RPBE gives Σ5 (210)[001] symmetric tilt grain boundary in fcc Al (remark: the same calculation in r2SCAN missed its lab check) a grain boundary energy of 0.497 J/m². RPBE gives the Σ11 (110) twist grain boundary in fcc Cu (remark: the same calculation in r2SCAN missed its lab check) a grain boundary energy of 0.763 J/m². r²SCAN predicts that the Σ25 (534)[11-2] symmetric tilt grain boundary in CsCl-type IrAl (remark: not checked against measurements) has a grain boundary energy of 1.618 J/m² and an excess volume per area of 0.43 Å. r²SCAN predicts that the hcp Zr (31$\bar{4}$1) twin boundary (remark: this method missed its lab check; a lower structure may exist; may depend on the cell's size) has a grain boundary energy of 0.504 J/m² and an excess volume per area of 0.09 Å. r²SCAN predicts that Ir (fcc) Σ=3 symmetric tilt GB, GB plane (111), rotation axis [1$\bar{1}$0] (remark: this method missed its lab check; sensitive to the k-points) has a grain boundary energy of 0.236 J/m² and an excess volume per area of 0.00 Å. r²SCAN gives the Σ49 (9-14)[11-2] symmetric tilt grain boundary in bcc Mo (remark: this method missed its lab check) a grain boundary energy of 2.338 J/m² and an excess volume per area of 0.30 Å. RPA gives the Σ11 (113)[1-10] symmetric tilt grain boundary in diamond-cubic Si (remark: not checked against measurements; a coarse k-mesh) a grain boundary energy of 0.533 J/m². RPBE predicts that the Σ31 (651)[-111] symmetric tilt grain boundary in CsCl-type RhAl (remark: not checked against measurements) has a grain boundary energy of 1.182 J/m². RPBE predicts that the Σ85 (920)[001] symmetric tilt grain boundary in fcc Rh (remark: the same calculation in r2SCAN missed its lab check) has a grain boundary energy of 1.486 J/m².